Computed values

With r2SCAN, we obtain for Na₈SnO₆ (R3̄, no. 148) a shear modulus of 33 GPa and a tensile modulus of 87 GPa.
Calculations on Zr₃Te (I4̄, no. 82) with r2SCAN yield a shear modulus of 43 GPa and a tensile modulus of 114 GPa.
Calculations on V₃WRe₅Al (I4/mmm, no. 139) with r2SCAN yield a shear modulus of 143 GPa and a tensile modulus of 371 GPa.
With PBEsol, we obtain for La₃AuN (Cmcm, no. 63) a shear modulus of 18 GPa and a tensile modulus of 50 GPa.
With r2SCAN+rVV10, we obtain for Li₃TlGa₂O₆ (Pc, no. 7) a shear modulus of 32 GPa and a tensile modulus of 85 GPa.
Calculations on ZnTi₄Se₈I (R3m, no. 160) with r2SCAN+rVV10 yield a shear modulus of 9 GPa and a tensile modulus of 24 GPa.
With r2SCAN+rVV10, we obtain for In6Se7 (P21/m) a shear modulus of 21 GPa and a tensile modulus of 55 GPa.
Calculations on Na₂NiSnO₄ (P2/c, no. 13) with r2SCAN+U yield a shear modulus of 72 GPa and a tensile modulus of 179 GPa.